Computed values

baddeleyite-type HfO₂, C_O–Mg_Hf center, charge -1, spin 1/2, on the O site with 3 Hf at a mean 2.08 Å, about C1 symmetry, nucleus: Hf with 6 O at 1.98 to 2.32 Å and 1 C at 2.47 Å, 2.47 Å from the atom with the most spin
functional: r²SCAN on HSE06 geometries
remark: this charge is never the stable one; the isotropic part lacks core polarization
¹⁷⁷Hf isotropic hyperfine parameter a_iso: 53.6 MHz
axial part (A∥ − A_iso)/2 of the ¹⁷⁷Hf hyperfine tensor: 4.33 MHz

hydroxylated (101) face of α-cristobalite SiO₂ with 4.9 OH nm⁻² present as single silanols, band of the O-H stretch of OH bonded to Mg and Si (one mode per cell) at the reacting site after the step Mg-O-H* + HfCl4 → Mg-O-HfCl3* + HCl (earlier: MgCp2 binds at O-H and loses Cp as CpH, then H2O replaces the grafted group's Cp with OH, releasing CpH), cell area 1.6 nm²
functional: rev-vdW-DF2
remark: not checked against measurements; the product may have lower forms
integrated IR absorption intensity per cell, polarised along the surface normal: 1.7 km/mol